| compound | symmetry | case | method | remark | result |
|---|---|---|---|---|---|
| V6Mo(100) surface | C2/m | 4.4 Å film | GGA-PBEsol | - | surface energy 3.05 J/m2 |
| H4NI | P4/nmm | sheet, 2 layers | HISS | - | CBM effective mass 0.40 m_e |
| Ba3SiO5 | I4/mcm | Lu substituting for Ba (8-fold site), 1 in 12 | HSE | doubtful: it includes the strain energy of another functional's geometry | substitution energy 1.21 eV |
| BaMg6Ga4 | P-6m2 | neutral antisite Mg on the Ga sublattice (9-fold site), 33-atom cell | GGA-PBEsol | - | average DOS within approximately ±0.4 eV of the Fermi level 0.351 states/eV per atom |
| Pd3AsSe | C2/m | - | GGA-PBEsol | - | average DOS within approximately ±0.2 eV of the Fermi level 0.565 states/eV per atom; Hill-averaged shear modulus G_H 22.85 GPa; VRH-averaged elastic modulus E 63.56 GPa; Poisson's ratio (Voigt–Reuss–Hill average) 0.391; polycrystalline longitudinal sound velocity 3.761 km s⁻¹; transverse wave speed c_T in a polycrystalline solid 1.591 km s⁻¹ |
| Rb2MgHF3 | Immm | - | GGA-PBEsol | - | lowest zone-centre optic mode frequency (negative when imaginary) 77.98 cm⁻¹ |
| ordered In0.25Ga0.75Se | - | Si substitutional on Ga (site 1 of 3) in a sheet, 8.33% Si | r²SCAN | doubtful | electron work function 3.98 eV |
| Ti4NbCN4(110) surface | I4/mmm | 8.5 Å film | HISS | - | average DOS within approximately ±0.2 eV of the Fermi level 0.290 states/eV per atom |
| CaRh2Ge2(100) surface | I4/mmm | 8.2 Å film | r²SCAN | - | average DOS within approximately ±0.2 eV of the Fermi level 0.389 states/eV per atom |
| Pb4CdSe2Te3 | Cm | neutral antisite Te on the Pb sublattice (site 1 of 4), 30-atom cell, from the pure elements | GGA-PBEsol | - | E_form 1.69 eV |
| K2CdGeS4 | I-42m | - | HSE | - | E_form -0.93 eV atom⁻¹ |
| LaYGeSe | R3m | - | HSE | - | average DOS within approximately ±0.4 eV of the Fermi level 0.187 states/eV per atom |
| YPd4P2 | P42/mnm | neutral interstitial Y, 28-atom cell | r²SCAN | - | average DOS within approximately ±0.4 eV of the Fermi level 0.393 states/eV per atom |
| Sb3Se4 | C2/m | - | BEEF-vdW | - | volume 30.3 Å³ per atom |
| MgPdCuO4 | Imma | neutral Mg-on-Pd antisite, 28-atom cell | GGA-PBEsol | - | calculated energy of the lowest unoccupied state relative to the highest occupied state 0.000 eV |
| Ti2InN | P63/mmc | Nb substituting for In, 1 in 8 | GGA-PBEsol | - | average DOS within approximately ±0.4 eV of the Fermi level 0.580 states/eV per atom |
| HfNb2WSi2 | Fmm2 | - | r²SCAN | - | θ_D from the mean sound velocity 427.6 K |
| V6AlGe | Pm-3 | - | GGA-PBEsol | - | average DOS within approximately ±0.4 eV of the Fermi level 1.372 states/eV per atom; spin polarization near the Fermi level -3.82 %; highest spin magnetic moment among all atomic sites 0.100 μB |
| Fr2CdSe2 | Ibam | neutral H interstitial, 30-atom cell, from the pure elements | GGA-PBEsol | - | E_form 1.98 eV |
| SbP | R3m | neutral Sb vacancy, 32-atom cell, Sb-rich | LDA | doubtful: it includes the strain energy of another functional's geometry | E_form 2.18 eV |
| Sr3As2 (strontium arsenide) | Immm | - | GGA-PBEsol | - | lowest zone-centre optic mode frequency (negative when imaginary) 66.93 cm⁻¹ |
| Zr5AlSn2 | C2/c | neutral antisite Zr on the Sn sublattice, 32-atom cell | HISS | - | average DOS within approximately ±0.4 eV of the Fermi level 0.660 states/eV per atom |
| MgHfAs2(11-20) surface | R3m | 7.6 Å film | r2SCAN+SOC | - | E_vac − E_VBM 4.45 eV |
| Sc3CuZn3Si2 | P-62m | - | SevenNet-l3i5 (machine-learned potential) | - | E_form -0.59 eV atom⁻¹ |
| CuAl3 | R-3m | - | HSE | - | average DOS within approximately ±0.4 eV of the Fermi level 0.334 states/eV per atom |
| TaCo4Al3 | I4/mmm | Ga substitutional on Al (site 2 of 2), 1 in 12 | HSE12 | - | average DOS within approximately ±0.4 eV of the Fermi level 0.275 states/eV per atom; spin polarization near the Fermi level -30.90 %; total magnetization of the cell 11.12 μB; highest spin magnetic moment among all atomic sites 1.185 μB |
| Ba2NiBiO6 | Fm-3m | Mn substitutional on Ni, 1 in 4 | OFR2 | - | average DOS within approximately ±0.4 eV of the Fermi level 0.310 states/eV per atom; spin polarization near the Fermi level 8.48 %; total magnetization of the cell 3.139 μB; highest spin magnetic moment among all atomic sites 2.755 μB |
| YPd5Ga | P4/mmm | neutral Y vacancy, 28-atom cell, from the pure elements | HSE | doubtful: it includes the strain energy of another functional's geometry | E_form 5.82 eV |
| Sc4Ru3Pd | P4/mmm | Cu substitutional on Pd, 1 in 4 | r2SCAN+SOC | doubtful: it includes the strain energy of another functional's geometry | substitution energy 1.19 eV |
| ordered La4SbTe2Se0.5S0.5 | C2/m | - | GGA-PBEsol | - | bulk modulus 64 GPa |
| PtSSe | R-3m | vanadium substitutional on Pt, 1 in 8 | SOGGA11 | doubtful: the moment doesn't fit the electron count, so bands are partly filled on this k-mesh | total magnetization of the cell 1.156 μB; highest spin magnetic moment among all atomic sites 1.211 μB |
| ScPtPd2 | P4/mmm | neutral Sc vacancy, 32-atom cell | r2SCAN+SOC | - | average DOS within approximately ±0.4 eV of the Fermi level 0.792 states/eV per atom |